Relaxed structures from a DFT study of interstitial H at the perfect screw dislocation in ZnTe (F-43m)

They can include metastable forms and reference structures, such as a clean host or a free molecule. Learned potentials proposed many of the starting structures, and made any amorphous part.

The defect in the dipole's cell (HTe288Zn288, charge +1), relaxed in r2SCAN:
577
Lattice="22.9788 -21.1906 2.1604 22.2197 21.1906 -2.162 0 0 17.2967" pbc="T T T"
Zn 32.448 11.056 -1.039
Te 14.894 10.079 -0.859
Te 29.928 10.228 -0.806
Zn 14.909 7.427 -0.744
Zn 17.392 10.963 -0.684
Te 17.388 13.612 -0.677
Zn 27.392 14.6 -0.671
Te 19.929 6.58 -0.556
Te 27.432 6.688 -0.59
Te 22.41 10.144 -0.596
Zn 24.899 11.054 -0.63
Te 24.897 13.702 -0.578
Zn 19.878 14.516 -0.563
Zn 22.412 7.497 -0.526
Zn 19.952 3.933 -0.369
Te 19.855 17.164 -0.418
Zn 22.337 18.082 -0.382
Te 24.969 3.111 -0.31
Te 22.243 20.726 -0.102
Zn 25.055 0.478 0.037
Te 22.609 -0.466 0.06
Te 29.98 -0.413 0.113
Zn 17.651 0.376 0.063
Te 15.209 -0.556 0.155
Zn 22.705 -3.108 0.346
Te 6.11 3.152 0.336
Te 27.739 -3.942 0.464
Zn 38.809 3.9 0.457
Zn 15.231 -3.171 0.559
Zn 30.239 -3.083 0.556
Zn 8.56 4.095 0.641
Te 36.313 2.973 0.661
Te 8.597 6.718 0.769
Te 32.825 -7.5 0.884
Zn 12.746 -6.666 0.957
Te 12.742 -4.037 0.966
Zn 33.731 7.505 0.966
Te 11.117 10.135 1.039
Zn 11.129 7.484 1.139
Te 33.717 10.148 1.079
Te 10.224 -7.489 1.241
Zn 35.348 -6.701 1.189
Te 35.356 -4.051 1.185
Te 31.195 6.736 1.33
Zn 13.636 10.957 1.274
Te 13.689 2.942 1.418
Zn 31.134 4.123 1.415
Zn 28.662 11.098 1.384
Zn 7.664 -3.085 1.54
Te 16.163 6.53 1.457
Te 18.651 10.092 1.494
Te 26.167 10.196 1.524
Te 28.667 13.742 1.462
Zn 16.13 14.475 1.477
Zn 37.845 -3.18 1.608
Zn 16.173 3.867 1.644
Te 23.681 6.634 1.648
Zn 18.654 7.44 1.582
Zn 26.161 7.554 1.575
Zn 21.142 11.001 1.562
Te 21.138 13.651 1.596
Zn 23.628 14.561 1.6
Te 5.15 -3.939 1.66
Te 21.233 3.06 1.831
Te 28.7 3.167 1.759
Zn 23.7 3.992 1.829
Te 23.601 17.21 1.756
H 34.326 -0.379 1.92
Te 37.809 -0.532 1.986
Te 7.422 -0.416 1.964
Zn 40.278 0.401 2.083
Zn 2.481 0.472 2.067
Te 18.907 -0.511 2.25
Te 26.308 -0.426 2.24
Zn 13.818 0.312 2.215
Zn 21.357 0.426 2.193
Zn 28.725 0.557 2.213
Te 21.624 -18.129 2.441
Zn 24.099 -17.202 2.438
Zn 9.685 0.69 2.442
Te 23.977 -3.981 2.535
Zn 18.966 -3.151 2.54
Zn 4.846 4.038 2.512
Te 24.068 -14.56 2.626
Zn 26.456 -3.071 2.583
Te 40.096 3.021 2.563
Zn 19.05 -13.737 2.694
Zn 26.552 -13.647 2.694
Zn 21.527 -10.185 2.72
Te 21.518 -7.538 2.695
Zn 24.005 -6.63 2.687
Te 16.493 -4.064 2.712
Te 16.552 -14.64 2.816
Te 19.035 -11.092 2.79
Te 26.547 -11.002 2.755
Te 29.038 -7.462 2.824
Zn 16.505 -6.7 2.82
Te 31.546 -3.952 2.821
Te 9.869 3.25 2.833
Zn 29.042 -10.112 2.894
Zn 35.093 3.945 2.932
Zn 14.014 -10.203 3.013
Zn 31.551 -6.623 3.001
Te 14.005 -7.565 3.083
Te 35.001 6.585 3.071
Zn 11.501 -3.09 3.16
Zn 32.448 11.053 3.286
Te 36.611 -7.587 3.38
Zn 34.088 -3.367 3.351
Te 11.642 -0.5 3.44
Te 12.394 6.574 3.357
Zn 8.961 -6.577 3.451
Te 32.494 3.276 3.534
Zn 12.442 3.921 3.468
Zn 29.914 7.588 3.522
Te 14.893 10.076 3.47
Te 29.929 10.222 3.519
Te 8.971 -3.921 3.629
Te 34.286 -0.658 3.585
Zn 14.909 7.425 3.582
Zn 17.391 10.961 3.641
Te 27.431 6.685 3.735
Te 22.408 10.144 3.728
Zn 24.897 11.055 3.695
Te 17.388 13.609 3.65
Te 24.895 13.702 3.747
Zn 27.391 14.601 3.654
Te 39.104 -4.068 3.761
Te 19.927 6.58 3.768
Zn 22.411 7.497 3.799
Zn 19.878 14.516 3.762
Zn 3.869 -3.073 3.864
Zn 41.585 -3.149 3.919
Te 17.479 3.001 3.87
Zn 27.426 4.051 3.912
Te 19.855 17.163 3.91
Zn 22.336 18.083 3.944
Zn 32.167 0.787 3.975
Te 24.97 3.11 4.015
Zn 19.951 3.933 3.956
Te 41.52 -0.507 4.212
Te 3.732 -0.427 4.191
Zn 6.17 0.537 4.182
Te 22.245 20.726 4.224
Zn 36.702 0.418 4.258
Zn 43.979 0.429 4.252
Te 22.613 -0.465 4.386
Te 29.987 -0.434 4.437
Zn 17.65 0.376 4.387
Zn 25.061 0.478 4.369
Te 15.208 -0.557 4.479
Te 25.36 -18.085 4.577
Zn 20.36 -17.247 4.64
Te 20.231 -4.027 4.715
Zn 22.705 -3.107 4.672
Te 6.11 3.152 4.66
Te 20.318 -14.604 4.832
Zn 22.806 -13.692 4.8
Te 27.744 -3.941 4.789
Zn 38.819 3.902 4.791
Te 27.815 -14.515 4.858
Te 22.793 -11.046 4.878
Zn 25.283 -10.14 4.909
Te 25.275 -7.49 4.865
Zn 20.254 -6.671 4.855
Zn 15.23 -3.172 4.883
Zn 30.256 -3.116 4.924
Zn 15.3 -13.742 5.019
Zn 17.776 -10.218 4.969
Te 17.767 -7.576 4.971
Zn 27.768 -6.599 4.959
Te 36.324 2.973 4.999
Zn 8.56 4.095 4.965
Zn 30.301 -13.618 5.067
Te 15.273 -11.099 5.142
Te 30.307 -10.979 5.082
Te 8.596 6.717 5.094
Te 32.821 -7.512 5.213
Zn 32.826 -10.165 5.32
Zn 12.746 -6.668 5.281
Te 12.741 -4.039 5.291
Zn 33.729 7.499 5.294
Te 11.116 10.133 5.366
Te 33.716 10.143 5.402
Zn 35.355 -6.75 5.527
Zn 11.129 7.483 5.464
Te 10.224 -7.491 5.565
Te 35.364 -4.114 5.557
Te 31.199 6.714 5.65
Zn 13.636 10.951 5.607
Te 13.688 2.942 5.743
Zn 28.661 11.097 5.707
Zn 31.148 4.098 5.769
Te 16.163 6.53 5.784
Te 18.65 10.092 5.821
Te 26.167 10.195 5.847
Te 28.667 13.741 5.786
Zn 16.132 14.473 5.806
Zn 37.855 -3.193 5.918
Zn 7.663 -3.085 5.864
Zn 18.653 7.44 5.907
Zn 26.161 7.552 5.9
Zn 21.141 11.002 5.887
Te 21.137 13.651 5.921
Zn 23.626 14.562 5.925
Te 5.149 -3.939 5.985
Zn 16.172 3.867 5.969
Te 23.68 6.634 5.971
Te 28.705 3.152 6.08
Te 23.6 17.21 6.081
Te 21.233 3.06 6.154
Zn 23.7 3.991 6.154
Te 7.422 -0.416 6.288
Te 37.866 -0.572 6.356
Zn 40.305 0.383 6.418
Zn 2.482 0.473 6.392
Zn 13.817 0.312 6.539
Zn 21.357 0.426 6.518
Te 18.907 -0.512 6.574
Te 26.322 -0.428 6.565
Zn 28.75 0.542 6.565
Te 21.626 -18.129 6.768
Zn 24.1 -17.201 6.763
Zn 9.684 0.691 6.767
Zn 4.846 4.04 6.837
Te 23.977 -3.981 6.858
Zn 18.966 -3.152 6.864
Zn 26.458 -3.074 6.911
Te 40.096 3.007 6.893
Te 24.068 -14.559 6.951
Zn 19.052 -13.737 7.02
Zn 26.553 -13.645 7.019
Zn 21.528 -10.185 7.045
Te 21.518 -7.538 7.019
Zn 24.005 -6.63 7.012
Te 16.492 -4.065 7.037
Te 16.555 -14.64 7.144
Te 19.036 -11.092 7.115
Te 26.549 -11 7.08
Te 29.044 -7.456 7.148
Zn 16.504 -6.702 7.145
Zn 29.043 -10.106 7.219
Te 31.569 -3.938 7.152
Te 9.87 3.251 7.158
Zn 14.013 -10.206 7.338
Zn 31.557 -6.603 7.328
Zn 35.036 3.939 7.31
Te 14.005 -7.567 7.408
Te 34.254 -0.541 7.366
Te 34.999 6.582 7.398
Zn 11.501 -3.091 7.484
Zn 32.447 11.051 7.609
Te 36.614 -7.597 7.722
Zn 34.091 -3.135 7.661
Te 12.395 6.574 7.683
Zn 8.961 -6.578 7.775
Te 11.642 -0.501 7.764
Zn 12.442 3.921 7.793
Zn 29.917 7.582 7.842
Te 14.894 10.075 7.801
Te 29.929 10.217 7.839
Te 32.468 3.243 7.892
Zn 14.909 7.425 7.909
Te 8.971 -3.922 7.953
Zn 17.392 10.961 7.969
Zn 24.897 11.055 8.019
Te 17.388 13.609 7.98
Zn 27.391 14.601 7.977
Te 39.097 -4.075 8.092
Te 19.927 6.58 8.093
Te 27.433 6.679 8.055
Zn 22.411 7.497 8.123
Te 22.408 10.144 8.053
Te 24.895 13.702 8.071
Zn 19.877 14.515 8.089
Zn 41.576 -3.155 8.247
Zn 3.867 -3.072 8.189
Te 17.479 3.001 8.195
Zn 27.431 4.044 8.234
Te 19.853 17.161 8.237
Zn 32.269 0.688 8.281
Te 24.972 3.108 8.336
Zn 19.95 3.933 8.28
Zn 22.333 18.082 8.27
Te 3.732 -0.426 8.517
Zn 6.17 0.539 8.507
Te 41.532 -0.514 8.552
Zn 36.434 0.327 8.576
Zn 43.985 0.427 8.584
Te 22.247 20.724 8.555
Te 22.615 -0.466 8.708
Zn 17.649 0.376 8.711
Zn 25.064 0.475 8.69
Te 15.207 -0.557 8.803
Te 30.016 -0.419 8.776
Te 25.36 -18.084 8.902
Zn 20.354 -17.251 8.968
Te 20.231 -4.028 9.038
Zn 22.705 -3.108 8.995
Te 6.111 3.154 8.985
Zn 22.804 -13.693 9.125
Te 27.744 -3.942 9.112
Zn 38.789 3.88 9.116
Te 20.316 -14.607 9.158
Te 27.816 -14.512 9.183
Te 22.792 -11.047 9.203
Zn 25.282 -10.14 9.234
Te 25.275 -7.491 9.189
Zn 20.254 -6.672 9.179
Zn 15.23 -3.172 9.207
Zn 30.25 -3.09 9.233
Zn 15.297 -13.746 9.348
Zn 17.774 -10.22 9.294
Te 17.766 -7.577 9.295
Zn 27.768 -6.597 9.281
Te 36.297 2.946 9.338
Zn 8.561 4.098 9.289
Zn 30.302 -13.613 9.391
Te 30.309 -10.974 9.406
Te 8.598 6.72 9.418
Te 15.272 -11.102 9.467
Te 32.823 -7.499 9.536
Zn 32.828 -10.153 9.644
Zn 12.745 -6.668 9.605
Te 12.741 -4.039 9.614
Zn 33.726 7.502 9.619
Te 11.117 10.14 9.688
Te 33.716 10.146 9.726
Zn 35.343 -6.686 9.836
Te 35.342 -4.051 9.846
Zn 11.13 7.489 9.788
Te 10.223 -7.492 9.888
Zn 13.632 10.974 9.926
Te 31.195 6.722 9.976
Zn 28.662 11.096 10.027
Te 13.689 2.942 10.067
Zn 31.145 4.105 10.089
Te 16.164 6.529 10.109
Te 18.652 10.092 10.147
Te 28.667 13.74 10.107
Zn 16.124 14.487 10.129
Zn 37.831 -3.174 10.242
Zn 7.663 -3.084 10.188
Zn 18.655 7.44 10.232
Zn 26.163 7.551 10.22
Te 26.168 10.194 10.169
Zn 21.142 11.001 10.213
Te 21.138 13.65 10.247
Zn 23.627 14.561 10.25
Te 5.149 -3.938 10.309
Zn 16.173 3.867 10.294
Te 23.682 6.633 10.294
Te 28.701 3.157 10.407
Te 23.6 17.209 10.406
Te 21.233 3.059 10.477
Zn 23.701 3.99 10.475
Te 37.808 -0.553 10.641
Te 7.422 -0.415 10.613
Zn 40.256 0.381 10.724
Zn 2.484 0.473 10.72
Zn 21.356 0.425 10.838
Te 18.906 -0.512 10.897
Te 26.322 -0.427 10.888
Zn 13.817 0.312 10.864
Zn 28.751 0.545 10.878
Te 21.626 -18.13 11.094
Zn 24.099 -17.201 11.088
Zn 9.685 0.692 11.091
Te 23.976 -3.982 11.182
Zn 18.965 -3.152 11.188
Zn 26.456 -3.072 11.23
Te 40.087 3.007 11.215
Zn 4.847 4.041 11.161
Te 24.069 -14.558 11.275
Zn 19.043 -13.745 11.344
Zn 26.553 -13.644 11.344
Te 21.517 -7.54 11.343
Zn 24.004 -6.631 11.335
Te 19.033 -11.097 11.439
Te 26.55 -10.999 11.404
Zn 21.525 -10.188 11.369
Te 16.492 -4.065 11.36
Te 16.547 -14.654 11.468
Zn 29.044 -10.102 11.543
Te 29.045 -7.453 11.472
Zn 16.504 -6.701 11.469
Te 31.566 -3.926 11.467
Te 9.87 3.252 11.481
Zn 31.555 -6.588 11.647
Zn 35.035 3.939 11.61
Zn 14.013 -10.205 11.662
Te 14.005 -7.566 11.732
Te 34.235 -0.507 11.72
Te 34.995 6.585 11.722
Zn 11.501 -3.09 11.808
Zn 32.447 11.055 11.933
Te 36.604 -7.57 12.033
Zn 34.086 -3.099 11.967
Te 12.395 6.577 12.005
Zn 8.961 -6.578 12.098
Te 11.642 -0.5 12.088
Zn 12.443 3.924 12.117
Te 14.892 10.084 12.118
Te 32.461 3.263 12.218
Zn 14.908 7.432 12.231
Zn 29.914 7.592 12.162
Te 29.928 10.226 12.163
Te 8.971 -3.922 12.276
Zn 17.391 10.967 12.291
Zn 24.9 11.054 12.342
Te 17.385 13.616 12.301
Zn 27.393 14.6 12.3
Te 39.087 -4.06 12.413
Te 19.929 6.579 12.417
Te 27.431 6.684 12.379
Zn 22.413 7.496 12.446
Te 22.41 10.143 12.377
Te 24.897 13.701 12.394
Zn 19.875 14.518 12.411
Zn 3.867 -3.072 12.513
Te 17.48 3 12.519
Zn 41.568 -3.15 12.57
Zn 32.251 0.713 12.621
Zn 19.952 3.932 12.604
Zn 27.426 4.05 12.553
Te 19.85 17.166 12.558
Zn 22.332 18.083 12.593
Te 24.968 3.109 12.66
Te 3.733 -0.427 12.843
Zn 6.17 0.539 12.832
Te 41.508 -0.508 12.861
Zn 36.422 0.333 12.891
Zn 43.967 0.426 12.903
Te 22.238 20.726 12.875
Te 22.61 -0.467 13.03
Zn 17.65 0.375 13.035
Zn 25.058 0.476 13.007
Te 15.208 -0.556 13.127
Te 30.003 -0.412 13.101
Te 25.361 -18.084 13.226
Zn 20.347 -17.253 13.29
Zn 22.704 -3.109 13.318
Te 6.111 3.154 13.309
Zn 22.802 -13.694 13.449
Te 20.23 -4.028 13.362
Te 27.741 -3.94 13.435
Zn 38.786 3.887 13.435
Te 20.314 -14.609 13.481
Te 27.817 -14.512 13.507
Te 22.791 -11.048 13.526
Te 25.275 -7.491 13.513
Zn 20.253 -6.673 13.502
Zn 15.23 -3.172 13.531
Zn 30.245 -3.081 13.541
Zn 17.773 -10.22 13.618
Zn 25.282 -10.14 13.557
Te 17.766 -7.578 13.619
Zn 27.767 -6.596 13.603
Zn 8.561 4.098 13.613
Zn 15.292 -13.746 13.668
Zn 30.303 -13.611 13.715
Te 30.31 -10.972 13.729
Te 36.295 2.958 13.653
Te 8.598 6.72 13.741
Te 15.272 -11.102 13.79
Te 32.823 -7.494 13.856
Zn 12.746 -6.666 13.929
Te 12.741 -4.037 13.938
Zn 33.726 7.508 13.939
Zn 32.828 -10.148 13.966
Te 11.118 10.141 14.011
Zn 11.13 7.489 14.111
Te 33.716 10.151 14.051
Te 10.224 -7.489 14.212
Zn 35.341 -6.672 14.157
Te 35.334 -4.033 14.166
Zn 13.633 10.974 14.247
Te 31.191 6.74 14.299
Te 13.689 2.943 14.39
Zn 31.135 4.127 14.395
Te 16.164 6.53 14.43
Zn 28.663 11.098 14.353
Te 28.668 13.742 14.433
Zn 7.664 -3.085 14.512
Zn 26.163 7.553 14.545
Te 18.652 10.092 14.467
Te 26.169 10.196 14.495
Zn 21.143 11.001 14.535
Zn 16.125 14.489 14.452
Te 5.15 -3.94 14.632
Zn 37.823 -3.172 14.568
Zn 16.173 3.868 14.617
Te 23.683 6.633 14.619
Zn 18.655 7.44 14.554
Te 21.139 13.651 14.568
Zn 23.629 14.56 14.572
Te 28.697 3.166 14.729
Te 23.601 17.209 14.727
Te 21.234 3.059 14.802
Zn 23.701 3.991 14.8
Te 7.424 -0.416 14.937
Te 37.804 -0.54 14.958
Zn 40.259 0.389 15.045
Zn 2.477 0.472 15.042
Te 18.907 -0.512 15.221
Te 26.306 -0.427 15.209
Zn 13.818 0.312 15.188
Zn 21.356 0.425 15.163
Zn 28.726 0.554 15.186
Te 21.623 -18.13 15.415
Zn 24.097 -17.202 15.411
Zn 9.686 0.692 15.414
Te 23.975 -3.982 15.506
Zn 18.966 -3.152 15.512
Te 40.091 3.014 15.534
Zn 4.846 4.039 15.484
Te 24.068 -14.559 15.598
Zn 26.454 -3.071 15.552
Zn 19.044 -13.742 15.667
Zn 26.552 -13.646 15.667
Te 26.549 -11 15.728
Zn 21.525 -10.187 15.692
Te 21.517 -7.54 15.667
Zn 24.004 -6.631 15.658
Te 16.493 -4.064 15.684
Te 16.547 -14.649 15.79
Te 19.033 -11.095 15.762
Te 29.043 -7.455 15.795
Zn 16.505 -6.7 15.792
Te 31.556 -3.932 15.786
Te 9.87 3.251 15.805
Zn 29.043 -10.105 15.866
Zn 35.048 3.946 15.908
Zn 14.014 -10.203 15.985
Zn 31.554 -6.597 15.969
Te 34.996 6.59 16.044
Te 14.005 -7.564 16.055
Zn 11.502 -3.09 16.132
Te 34.23 -0.524 16.229
Zn 34.066 -3.127 16.289
Te 12.395 6.576 16.328
Te 36.605 -7.568 16.351
Zn 8.962 -6.577 16.423
Te 11.643 -0.5 16.413
Zn 12.443 3.922 16.44
Te 32.462 3.288 16.521
Zn 29.914 7.595 16.49
Te 8.972 -3.921 16.601
Te 39.089 -4.054 16.735
Zn 3.869 -3.073 16.836
Te 17.48 3.001 16.843
Zn 41.573 -3.148 16.893
Zn 32.192 0.758 16.896
Zn 27.425 4.054 16.878
Te 41.503 -0.504 17.186
Te 3.732 -0.428 17.164
Zn 36.501 0.374 17.181
Zn 43.967 0.427 17.227
Zn 6.17 0.538 17.155
Te 25.36 -18.084 17.549
Zn 20.352 -17.25 17.611
Te 20.231 -4.027 17.687
Te 20.316 -14.606 17.804
Te 27.817 -14.513 17.83
Zn 22.803 -13.693 17.772
Te 25.274 -7.491 17.837
Zn 20.254 -6.672 17.827
Te 22.792 -11.047 17.85
Zn 17.774 -10.218 17.941
Zn 25.282 -10.14 17.881
Te 17.767 -7.576 17.943
Zn 27.767 -6.599 17.927
Zn 15.294 -13.742 17.989
Zn 30.303 -13.614 18.039
Te 15.273 -11.098 18.114
Te 30.31 -10.974 18.053
Zn 32.83 -10.156 18.291
